DFT results

According to r2SCAN+rVV10, Ta₇BiP (#12) has an energy above the lowest-energy combination of other phases of 24 meV/atom, an E_coh per atom of 7.45 eV atom⁻¹ and a density of states at the Fermi energy of 0.55 per eV per atom.
According to r2SCAN+U, Mg6MnV2O9 (C2/m) has a ρ of 4.27 g/cm³ and an energy above the lowest-energy combination of other phases of 26 meV/atom.
According to DFT-r2SCAN, Sr₂Ag₂O₃ (#59) has a formation energy of -1.65 eV atom⁻¹.
According to DFT-r2SCAN, RbNa(NO3)2 (I-42d) has a ρ of 2.32 g/cm³, an energy above the lowest-energy combination of other phases of 52 meV/atom and an E_coh per atom of 3.82 eV atom⁻¹.
At the r2SCAN+rVV10 level, NiMn₂Te₄ (#14) shows a ρ of 5.69 g/cm³, an energy above the lowest-energy combination of other phases of 95 meV/atom and an E_coh per atom of 3.46 eV atom⁻¹.
According to DFT-r2SCAN, BaCdO₂ (#43) has a theoretical minimum vertical gap between the valence and conduction bands of 2.40 eV.
At the DFT-r2SCAN level, Ti3CrSn8 (C2) shows a formation energy of -0.12 eV atom⁻¹.
According to DFT-r2SCAN, Al₂CN (#166) has a theoretical minimum vertical gap between the valence and conduction bands of 0.93 eV.
According to DFT-r2SCAN, a (0001) slab of V₂Mn₂C₃ (#166) has a WF of 4.49 eV.
At the r2SCAN+U level, BaU2O7 (I4/mmm) shows a magnetic moment per atom of 0.00 μB per atom.
According to DFT-r2SCAN, Sc₃Ni₂₀P₆ (#225) has a formation energy of -0.61 eV atom⁻¹.
According to DFT-r2SCAN, a (411) slab of Pd₈Pb (#139) has a WF of 4.82 eV.